Simulation summary

Within optB88-vdW, zinc(II) selenide [P6_3/mmc] is found to have an energy relative to the zinc blende structure of 236.7 meV/atom.